Simulation summary

Fd-3m MgSc2S4(110) on Pm-3m SrTiO3(110), fit 2 / r2SCAN+rVV10 with HSE06 band edges / valence band discontinuity ΔEv (positive if higher in MgSc2S4): 0.643 eV / conduction band discontinuity ΔEc (positive if higher in MgSc2S4): -0.0841 eV